Computed values

Within r²SCAN with spin-orbit coupling, Hf4SbTe3 in P-6m2 is found to have a mean spin-splitting energy ⟨ΔE⟩ at EF (r²SCAN) of 89 meV.

magnesium scandium sulfide in Imma was studied in HSE06, where its magnetic moment per atom equals 0.00 μ_B/atom.

Cs2MgHgBr6 in Fm-3m was studied in r²SCAN+rVV10, where its hole effective mass in the heaviest direction equals 1.95 m_e, its vertical energy spacing from the valence band edge to the next band below equals 0.00 eV, its minimum energy separation to the next conduction band for states near the CBM equals 4.46 eV and its minimum energy spacing between the highest and second-highest valence bands near the band edge equals 0.00 eV.

the protactinium vanadium boride PaVB2 in Pnma was studied in r²SCAN, where its calculated band gap equals 0.00 eV.

wolframite-type ScNbO4 in P2/c was studied in r²SCAN (remark: without LO-TO splitting), where its top zone-centre optical mode equals 821 cm⁻¹.

Within r²SCAN, CdRbAs3O6 in Pbcm is found to have a calculated band gap of 3.05 eV.

cotunnite-type PbBr2 in Pnma was studied in HSE06+D3, where its magnetic moment per atom equals 0.00 μ_B/atom.

Within r²SCAN, Lu2SnC in P63/mmc is found to have a magnetic moment per atom of 0.00 μ_B/atom.

Within r²SCAN+rVV10, Y2Te5O13 in P-1 is found to have a total (electronic + ionic) dielectric constant of 13.4.

Sr4N2Te in C2/m was studied in r²SCAN, where its calculated EP at the smallest direct gap equals 0.43 eV and its calculated absorption onset relative to the band gap equals 0.67 eV.

the calcium beryllium carbide CaBeC in P21/c was studied in r²SCAN+rVV10, where its volume equals 12.7 Å³/atom.

the molybdenum nickel boride MoNiB2 in Pnma (element: Ni) was studied in r²SCAN, harmonic, where its lowest Γ-point optical phonon frequency (r2SCAN, negative if imaginary) equals 132 cm⁻¹, its r2SCAN maximum zone-center phonon frequency without the nonanalytic correction equals 797 cm⁻¹, its lowest r2SCAN vibrational frequency among modes that double the unit cell (negative for an imaginary mode) equals 75 cm⁻¹, its r²SCAN minimum phonon frequency (negative if imaginary, otherwise set to 0) equals 0 cm⁻¹, its highest r2SCAN phonon frequency equals 812 cm⁻¹ and its average phonon frequency (r2SCAN) equals 403 cm⁻¹.

the lithium strontium antimonide LiSrSb in P63/mmc was studied in HSE06, where its calculated band gap equals 1.33 eV.

Within r²SCAN, Rb2SbCl2F3 in Cmc21 is found to have a highest Γ-point phonon frequency without LO–TO splitting of 535 cm⁻¹, a dS/dΩ of the strongest Raman line within 120–400 cm⁻¹ of 8.2 10⁻⁹ per cm and steradian, a Raman efficiency summed over all non-longitudinal modes between 120 and 400 cm⁻¹ of 45.4 10⁻⁹ per cm and steradian and a fraction of the full spectrum's integrated Raman intensity due to the strongest line from 120 to 400 cm⁻¹ of 3 %.

CsCl2F in P4/mmm was studied in r²SCAN+rVV10, where its crystallographic density Dx equals 3.14 g/cc and its cohesive energy equals 2.69 eV/atom.

Within HSE06, ScMg4PS4 in Cmmm is found to have a calculated band gap of 0.98 eV.

antiperovskite PbCa3O in Pm-3m was studied in r²SCAN with spin-orbit coupling, where its signed inversion gap at the r2SCAN level (positive if normal, negative if inverted) equals -0.19 eV.

Within r²SCAN, Rb2WO2F4 in Cm is found to have a ΔHf of -2.89 eV/atom.

CsBr3F in P4/mmm was studied in r²SCAN, from the optical spectrum, where its free-carrier plasma frequency ωp equals 3.42 eV.

BaGaSbO in Pmn21 was studied in r²SCAN, where its DOS effective mass of electrons mde equals 0.24 m_e, its electron effective mass in the lightest direction equals 0.09 m_e, its heaviest principal electron mass equals 0.92 m_e, its interband spacing to the next-higher band at the electron band edge equals 0.29 eV, its density of states effective mass of holes mdh equals 0.82 m_e and its lowest hole effective mass in any crystal direction equals 0.11 m_e.

the palladium hydride Pd3H2 in P-3m1 was studied in r²SCAN+rVV10, where its ΔHf equals -0.08 eV/atom.

Within r²SCAN+rVV10, GaAsBr in P-3m1 is found to have a volume of 27.2 Å³/atom.

Within r²SCAN, thallium(I) orthoborate in P63/m is found to have a crystallographic density Dx of 7.94 g/cc, a decomposition energy ΔEd (compound minus competing phases) of -44 meV per atom and a cohesive energy of 4.45 eV/atom.

the neodymium platinum antimonide NdPtSb in P63mc was studied in GGA-PBEsol, where its crystallographic density Dx equals 10.92 g/cc and its total DOS at the Fermi energy equals 0.23 per eV per atom.